| compound | case | method | remark | result |
|---|---|---|---|---|
| bare W(110) | reaction SiMe2(NMe2)2 → C6H17N2Si* + H* (by C-H scission; SiMe2(NMe2)2 = bis(dimethylamino)dimethylsilane), 1.13 nm² cell, gas at 10 Pa | transition-state theory on rev-vdW-DF2//r2SCAN+rVV10 | this method missed its lab check on sticking probabilities; with estimated vibrations | Arrhenius activation energy for reaction from the adsorbed state (250 °C) 0.12 eV; lg(k/s⁻¹) for the reaction starting from the adsorbed state, 250 °C 11.3; decadic logarithm of the reverse reaction rate constant, k in s⁻¹, at 250 °C 6.1; log10 of the reactive sticking coefficient at 250 °C 0.0 |
| clean Ru(0001) surface | reaction Ru(PhEt)(Et-chd) → Ru(PhEt)* + Et-chd* (Ru(PhEt)(Et-chd) = (1-ethyl-1,4-cyclohexadiene)(ethylbenzene)ruthenium), at a gas pressure of 10 Pa, in a 1.01 nm² simulation cell | transition-state theory on optB88-vdW//r2SCAN+rVV10 | r2SCAN+rVV10 missed its lab check on sticking probabilities; a higher saddle may lie on the way; crowded by its periodic images; the adsorbed molecule has a nearly broken bond | Arrhenius activation energy for reaction from the adsorbed state (250 °C) 1.06 eV; lg(k/s⁻¹) for the reaction starting from the adsorbed state, 250 °C 4.3 |